We ran DFT-r2SCAN on interstitial Sb (Sb_{i}) diffusion in NbC [Fm-3m] (remark: not checked against measurements) and found that its energy of the true interstitial relative to the lowest-energy configuration, in which it occupies a host site is 2.90 eV.

We ran PBEsol on r2SCAN geometries on interstitial Pt (Pt_{i}) diffusion in TaN [P-6m2] (remark: not checked against measurements) and found that its energy of the true interstitial relative to the lowest-energy configuration, in which it occupies a host site is 1.13 eV.

When Sn migration by the interstitial mechanism in ZrB2 [P6/mmm] is calculated with optB86b-vdW on r2SCAN geometries (remark: not checked against measurements), the energy of the true interstitial relative to the lowest-energy configuration, in which it occupies a host site is 4.43 eV.

We ran RPBE on r2SCAN geometries on interstitial Bi (Bi_{i}) diffusion in Ta5N6 [P63/mcm] (remark: not checked against measurements) and found that its energy of the true interstitial relative to the lowest-energy configuration, in which it occupies a host site is 0.22 eV.